AgMg8Cd7Te16 (space group P-4), slab: large by RPBE → energy of chlorine adsorption with the revised Perdew–Burke–Ernzerhof (RPBE) functional -0.46 eV
WReAl2Ge2 (space group P4mm), (001) surface, slab: large by RPBE → energy of chlorine adsorption with the revised Perdew–Burke–Ernzerhof (RPBE) functional -1.95 eV, adsorption energy of OH calculated with the RPBE functional -1.45 eV, DFT-RPBE adsorption energy of atomic chlorine minus that of OH -0.50 eV
Mg6CdBi (space group No. 187), (0001) facet by RPBE → energy of chlorine adsorption with the revised Perdew–Burke–Ernzerhof (RPBE) functional -0.74 eV, adsorption energy of OH calculated with the RPBE functional -1.10 eV, DFT-RPBE adsorption energy of atomic chlorine minus that of OH 0.37 eV
Ir2Te3 (space group No. 167), (01-12) facet, slab: large by RPBE → energy of chlorine adsorption with the revised Perdew–Burke–Ernzerhof (RPBE) functional -0.33 eV, energy of fluorine adsorption with the revised Perdew–Burke–Ernzerhof (RPBE) functional 0.33 eV, RPBE adsorption energy of Cl relative to that of F -0.67 eV
Mg3AgB4 (space group No. 187), (0001) facet by RPBE → energy of chlorine adsorption with the revised Perdew–Burke–Ernzerhof (RPBE) functional -1.80 eV, adsorption energy of OH calculated with the RPBE functional -1.58 eV, DFT-RPBE adsorption energy of atomic chlorine minus that of OH -0.22 eV
Mg6Rh5Au (space group No. 65), (010) facet by RPBE → energy of chlorine adsorption with the revised Perdew–Burke–Ernzerhof (RPBE) functional -1.50 eV